La$_{3}$Te$_{2}$S$_{2}$ [C2/m, no. 12] / r2SCAN+rVV10 / ω$_{p}$ 2.13 eV / rms electron group velocity at E$_{F}$ 3.74 ×10⁵ m/s / resistivity–mean free path product (ρλ) 42.4 ×10⁻¹⁶ Ω m² / minimum plasma frequency 1.60 eV / highest plasma frequency ω$_{p}$ in any direction 2.59 eV / ρλ along the most favorable axis 30.3 ×10⁻¹⁶ Ω m²
BaAg$_{2}$F$_{5}$ [C2/m, no. 12] / r2SCAN+rVV10 / ω$_{p}$ 1.58 eV / rms electron group velocity at E$_{F}$ 2.65 ×10⁵ m/s / resistivity–mean free path product (ρλ) 52.6 ×10⁻¹⁶ Ω m² / minimum plasma frequency 0.07 eV / highest plasma frequency ω$_{p}$ in any direction 2.67 eV / ρλ along the most favorable axis 18.5 ×10⁻¹⁶ Ω m²
Nb$_{4}$Ru$_{5}$Al [P4/mmm, no. 123] / r²SCAN / ω$_{p}$ 4.22 eV / rms electron group velocity at E$_{F}$ 3.94 ×10⁵ m/s / resistivity–mean free path product (ρλ) 12.8 ×10⁻¹⁶ Ω m² / minimum plasma frequency 2.10 eV / highest plasma frequency ω$_{p}$ in any direction 4.95 eV / ρλ along the most favorable axis 9.53 ×10⁻¹⁶ Ω m²
Ag8Au4Ge [Pm] / r²SCAN / ω$_{p}$ 5.94 eV / rms electron group velocity at E$_{F}$ 9.60 ×10⁵ m/s / resistivity–mean free path product (ρλ) 14.0 ×10⁻¹⁶ Ω m² / minimum plasma frequency 4.94 eV / highest plasma frequency ω$_{p}$ in any direction 6.94 eV / ρλ along the most favorable axis 9.96 ×10⁻¹⁶ Ω m²
Mn$_{5}$Pd$_{6}$Ga [Immm, no. 71] / r²SCAN / ω$_{p}$ 2.47 eV / rms electron group velocity at E$_{F}$ 3.02 ×10⁵ m/s / resistivity–mean free path product (ρλ) 27.0 ×10⁻¹⁶ Ω m² / minimum plasma frequency 1.82 eV / highest plasma frequency ω$_{p}$ in any direction 2.95 eV / ρλ along the most favorable axis 19.9 ×10⁻¹⁶ Ω m²
ordered SrZn$_{2}$Sn$_{0.5}$Ge$_{1.5}$ [P$\bar{4}$m2, no. 115] / r²SCAN / ω$_{p}$ 4.82 eV / rms electron group velocity at E$_{F}$ 10.5 ×10⁵ m/s / resistivity–mean free path product (ρλ) 24.2 ×10⁻¹⁶ Ω m² / minimum plasma frequency 1.23 eV / highest plasma frequency ω$_{p}$ in any direction 5.84 eV / ρλ along the most favorable axis 16.8 ×10⁻¹⁶ Ω m²
La5Au2In [I4/mcm] / r²SCAN / ω$_{p}$ 2.22 eV / rms electron group velocity at E$_{F}$ 2.46 ×10⁵ m/s / resistivity–mean free path product (ρλ) 26.8 ×10⁻¹⁶ Ω m² / minimum plasma frequency 2.20 eV / highest plasma frequency ω$_{p}$ in any direction 2.23 eV / ρλ along the most favorable axis 26.4 ×10⁻¹⁶ Ω m²
Sc$_{6}$RhIn$_{5}$ [Cmmm, no. 65] / r²SCAN / ω$_{p}$ 2.13 eV / rms electron group velocity at E$_{F}$ 2.69 ×10⁵ m/s / resistivity–mean free path product (ρλ) 34.2 ×10⁻¹⁶ Ω m² / minimum plasma frequency 1.89 eV / highest plasma frequency ω$_{p}$ in any direction 2.26 eV / ρλ along the most favorable axis 28.9 ×10⁻¹⁶ Ω m²
NbNi8RhAl2 [P4/mmm] / r²SCAN / ω$_{p}$ 2.61 eV / rms electron group velocity at E$_{F}$ 2.12 ×10⁵ m/s / resistivity–mean free path product (ρλ) 19.0 ×10⁻¹⁶ Ω m² / minimum plasma frequency 2.48 eV / highest plasma frequency ω$_{p}$ in any direction 2.67 eV / ρλ along the most favorable axis 18.6 ×10⁻¹⁶ Ω m²
Ti$_{6}$MnIn$_{2}$ [P$\bar{6}$2m, no. 189] / r²SCAN / ω$_{p}$ 0.84 eV / rms electron group velocity at E$_{F}$ 1.36 ×10⁵ m/s / resistivity–mean free path product (ρλ) 103 ×10⁻¹⁶ Ω m² / minimum plasma frequency 0.81 eV / highest plasma frequency ω$_{p}$ in any direction 0.88 eV / ρλ along the most favorable axis 102 ×10⁻¹⁶ Ω m²
Ru$_{2}$IrGa$_{4}$ [I4/mmm, no. 139] / r²SCAN / ω$_{p}$ 4.50 eV / rms electron group velocity at E$_{F}$ 7.61 ×10⁵ m/s / resistivity–mean free path product (ρλ) 19.1 ×10⁻¹⁶ Ω m² / minimum plasma frequency 3.89 eV / highest plasma frequency ω$_{p}$ in any direction 4.78 eV / ρλ along the most favorable axis 17.1 ×10⁻¹⁶ Ω m²
ordered La$_{2}$Sn$_{0.5}$Si$_{0.5}$Te [P2/m, no. 10] / r2SCAN+rVV10 / ω$_{p}$ 1.10 eV / rms electron group velocity at E$_{F}$ 3.44 ×10⁵ m/s / resistivity–mean free path product (ρλ) 151 ×10⁻¹⁶ Ω m² / minimum plasma frequency 0.98 eV / highest plasma frequency ω$_{p}$ in any direction 1.21 eV / ρλ along the most favorable axis 136 ×10⁻¹⁶ Ω m²
AgZn2Al [R-3m] / r²SCAN / ω$_{p}$ 8.20 eV / rms electron group velocity at E$_{F}$ 12.1 ×10⁵ m/s / resistivity–mean free path product (ρλ) 9.21 ×10⁻¹⁶ Ω m² / minimum plasma frequency 7.50 eV / highest plasma frequency ω$_{p}$ in any direction 8.53 eV / ρλ along the most favorable axis 8.42 ×10⁻¹⁶ Ω m²
DyAl2 [Fd-3m] / r²SCAN / ω$_{p}$ 3.64 eV / rms electron group velocity at E$_{F}$ 3.76 ×10⁵ m/s / resistivity–mean free path product (ρλ) 16.9 ×10⁻¹⁶ Ω m²
MnOAt$_{2}$ [C2/m, no. 12] / r2SCAN+U+rVV10 / ω$_{p}$ 4.21 eV / rms electron group velocity at E$_{F}$ 11.6 ×10⁵ m/s / resistivity–mean free path product (ρλ) 33.1 ×10⁻¹⁶ Ω m² / minimum plasma frequency 0.22 eV / highest plasma frequency ω$_{p}$ in any direction 7.28 eV / ρλ along the most favorable axis 11.1 ×10⁻¹⁶ Ω m²
ScPd5Al [P4/mmm] / r²SCAN / ω$_{p}$ 4.32 eV / rms electron group velocity at E$_{F}$ 5.82 ×10⁵ m/s / resistivity–mean free path product (ρλ) 16.4 ×10⁻¹⁶ Ω m² / minimum plasma frequency 4.27 eV / highest plasma frequency ω$_{p}$ in any direction 4.35 eV / ρλ along the most favorable axis 15.6 ×10⁻¹⁶ Ω m²
LaIrZnGe2 [I-4m2] / r²SCAN / ω$_{p}$ 3.19 eV / rms electron group velocity at E$_{F}$ 3.98 ×10⁵ m/s / resistivity–mean free path product (ρλ) 21.4 ×10⁻¹⁶ Ω m² / minimum plasma frequency 3.03 eV / highest plasma frequency ω$_{p}$ in any direction 3.48 eV / ρλ along the most favorable axis 19.8 ×10⁻¹⁶ Ω m²
Hf$_{6}$Ru$_{5}$Rh [Immm, no. 71] / r²SCAN / ω$_{p}$ 3.96 eV / rms electron group velocity at E$_{F}$ 5.44 ×10⁵ m/s / resistivity–mean free path product (ρλ) 18.5 ×10⁻¹⁶ Ω m² / minimum plasma frequency 3.79 eV / highest plasma frequency ω$_{p}$ in any direction 4.18 eV / ρλ along the most favorable axis 16.3 ×10⁻¹⁶ Ω m²
Pt$_{3}$Sn [P6$_{3}$/mmc, no. 194] / r²SCAN / ω$_{p}$ 4.66 eV / rms electron group velocity at E$_{F}$ 5.42 ×10⁵ m/s / resistivity–mean free path product (ρλ) 14.2 ×10⁻¹⁶ Ω m² / minimum plasma frequency 3.25 eV / highest plasma frequency ω$_{p}$ in any direction 6.64 eV / ρλ along the most favorable axis 7.03 ×10⁻¹⁶ Ω m²
Mg$_{4}$PdAg$_{2}$Au [R$\bar{3}$m, no. 166] / r²SCAN / ω$_{p}$ 7.16 eV / rms electron group velocity at E$_{F}$ 11.0 ×10⁵ m/s / resistivity–mean free path product (ρλ) 11.1 ×10⁻¹⁶ Ω m² / minimum plasma frequency 6.27 eV / highest plasma frequency ω$_{p}$ in any direction 7.57 eV / ρλ along the most favorable axis 10.2 ×10⁻¹⁶ Ω m²
Ca$_{3}$PtAu$_{3}$ [C2/m, no. 12] / r²SCAN / ω$_{p}$ 3.38 eV / rms electron group velocity at E$_{F}$ 5.81 ×10⁵ m/s / resistivity–mean free path product (ρλ) 26.5 ×10⁻¹⁶ Ω m² / minimum plasma frequency 3.03 eV / highest plasma frequency ω$_{p}$ in any direction 3.72 eV / ρλ along the most favorable axis 22.3 ×10⁻¹⁶ Ω m²
Nb$_{4}$AlSb$_{2}$ [I4/mcm, no. 140] / r²SCAN / ω$_{p}$ 2.24 eV / rms electron group velocity at E$_{F}$ 3.56 ×10⁵ m/s / resistivity–mean free path product (ρλ) 39.1 ×10⁻¹⁶ Ω m² / minimum plasma frequency 1.32 eV / highest plasma frequency ω$_{p}$ in any direction 3.40 eV / ρλ along the most favorable axis 19.3 ×10⁻¹⁶ Ω m²
Cr$_{2}$AgAu$_{9}$ [P4/mmm, no. 123] / r²SCAN / ω$_{p}$ 5.25 eV / rms electron group velocity at E$_{F}$ 8.00 ×10⁵ m/s / resistivity–mean free path product (ρλ) 15.4 ×10⁻¹⁶ Ω m² / minimum plasma frequency 5.02 eV / highest plasma frequency ω$_{p}$ in any direction 5.36 eV / ρλ along the most favorable axis 15.0 ×10⁻¹⁶ Ω m²
YInBi [I4/mmm, no. 139] / r2SCAN+rVV10 / ω$_{p}$ 3.82 eV / rms electron group velocity at E$_{F}$ 5.82 ×10⁵ m/s / resistivity–mean free path product (ρλ) 22.4 ×10⁻¹⁶ Ω m² / minimum plasma frequency 3.77 eV / highest plasma frequency ω$_{p}$ in any direction 3.92 eV / ρλ along the most favorable axis 21.4 ×10⁻¹⁶ Ω m²
FrLiAm$_{2}$O$_{4}$ [Cmcm, no. 63] / r²SCAN / ω$_{p}$ 0.29 eV / rms electron group velocity at E$_{F}$ 0.67 ×10⁵ m/s / resistivity–mean free path product (ρλ) 445 ×10⁻¹⁶ Ω m² / minimum plasma frequency 0.23 eV / highest plasma frequency ω$_{p}$ in any direction 0.35 eV / ρλ along the most favorable axis 378 ×10⁻¹⁶ Ω m²
Ag3Cr2O8 [Cmce] / r²SCAN / ω$_{p}$ 0.72 eV / rms electron group velocity at E$_{F}$ 1.00 ×10⁵ m/s / resistivity–mean free path product (ρλ) 108 ×10⁻¹⁶ Ω m² / minimum plasma frequency 0.29 eV / highest plasma frequency ω$_{p}$ in any direction 1.07 eV / ρλ along the most favorable axis 55.2 ×10⁻¹⁶ Ω m²
Ni$_{2}$PtTe$_{6}$ [C2/m, no. 12] / r2SCAN+rVV10 / ω$_{p}$ 4.08 eV / rms electron group velocity at E$_{F}$ 5.60 ×10⁵ m/s / resistivity–mean free path product (ρλ) 18.1 ×10⁻¹⁶ Ω m² / minimum plasma frequency 3.96 eV / highest plasma frequency ω$_{p}$ in any direction 4.14 eV / ρλ along the most favorable axis 16.8 ×10⁻¹⁶ Ω m²
D019 MoCo3 [P63/mmc] / r²SCAN / ω$_{p}$ 2.31 eV / rms electron group velocity at E$_{F}$ 1.77 ×10⁵ m/s / resistivity–mean free path product (ρλ) 18.6 ×10⁻¹⁶ Ω m² / minimum plasma frequency 2.20 eV / highest plasma frequency ω$_{p}$ in any direction 2.37 eV / ρλ along the most favorable axis 18.3 ×10⁻¹⁶ Ω m²
ScMgNiGa [F$\bar{4}$3m, no. 216] / r²SCAN / ω$_{p}$ 5.35 eV / rms electron group velocity at E$_{F}$ 5.46 ×10⁵ m/s / resistivity–mean free path product (ρλ) 10.0 ×10⁻¹⁶ Ω m²
Ca$_{2}$YGa$_{4}$ [Immm, no. 71] / r²SCAN / ω$_{p}$ 3.16 eV / rms electron group velocity at E$_{F}$ 4.70 ×10⁵ m/s / resistivity–mean free path product (ρλ) 24.7 ×10⁻¹⁶ Ω m² / minimum plasma frequency 1.74 eV / highest plasma frequency ω$_{p}$ in any direction 4.09 eV / ρλ along the most favorable axis 15.5 ×10⁻¹⁶ Ω m²
ErNi2Ge2 [I4/mmm] / r²SCAN / ω$_{p}$ 5.01 eV / rms electron group velocity at E$_{F}$ 5.02 ×10⁵ m/s / resistivity–mean free path product (ρλ) 10.9 ×10⁻¹⁶ Ω m² / minimum plasma frequency 4.49 eV / highest plasma frequency ω$_{p}$ in any direction 5.90 eV / ρλ along the most favorable axis 8.83 ×10⁻¹⁶ Ω m²
LaAuBi [R$\bar{3}$m, no. 166] / r2SCAN+rVV10 / ω$_{p}$ 2.82 eV / rms electron group velocity at E$_{F}$ 5.63 ×10⁵ m/s / resistivity–mean free path product (ρλ) 38.2 ×10⁻¹⁶ Ω m² / minimum plasma frequency 2.72 eV / highest plasma frequency ω$_{p}$ in any direction 2.87 eV / ρλ along the most favorable axis 36.0 ×10⁻¹⁶ Ω m²